- ordered Mg₀.₈Zn₀.₂O (R-3m): DFT-PBEsol incompressibility 166 GPa
- Co₃FeSn₈ (P422): PET-OMat-S (machine-learned potential) incompressibility 83 GPa